Simulation summary

Al$_3$RhRu$_2$ in P$\bar{3}$m1, (10$\bar{1}$0) slab, d$_{slab}$ = 14.6 Å by HSE12s => E$_{vac}$ − E$_F$ 4.43 eV
CuBi in Pmma, sheet, 2 layers by LDA (remark: doubtful) => E$_{vac}$ − E$_F$ 4.17 eV
VPtGa in I4mm, (100) surface, 9.7 Å film by r2SCAN+SOC => E$_{vac}$ − E$_F$ 4.33 eV
Pt4S3Se5, Sb substituting for Pt (site 3 of 4) in a sheet, 1 in 12 by r2SCAN+rVV10 (remark: doubtful) => E$_{vac}$ − E$_F$ 4.53 eV
Ga$_2$ZnPdSc$_4$ in R$\bar{3}$m, (11$\bar{2}$0) slab, d$_{slab}$ = 7.0 Å by PBEsol => E$_{vac}$ − E$_F$ 3.95 eV
IrNaS$_2$ in P$\bar{3}$m1, (11$\bar{2}$0) slab, d$_{slab}$ = 3.6 Å by SCAN+rVV10 (remark: doubtful) => E$_{vac}$ − E$_F$ 4.70 eV
Cu$_2$PtCo in I4/mmm, (100) slab, d$_{slab}$ = 3.6 Å by r2SCAN => E$_{vac}$ − E$_F$ 4.78 eV
AlAu$_5$, film, in (10$\bar{1}$0) orientation,, ~13 Å thick ({11-20} of the parent hexagonal lattice) by TM (remark: doubtful) => E$_{vac}$ − E$_F$ 4.91 eV
Ni$_2$MgCa$_2$ in Immm, (100) slab, d$_{slab}$ = 6.2 Å by vdW-DF-cx => E$_{vac}$ − E$_F$ 3.38 eV
InCu$_2$Ho in Fm$\bar{3}$m, (110) slab, d$_{slab}$ = 4.6 Å by PBEsol => E$_{vac}$ − E$_F$ 3.14 eV
SrPdP in P-6m2, (11-20) surface, 8.2 Å film by LDA => E$_{vac}$ − E$_F$ 3.69 eV
Al$_3$CuNi$_2$ in P4/mmm, (110) slab, d$_{slab}$ = 8.2 Å by r2SCAN => E$_{vac}$ − E$_F$ 4.78 eV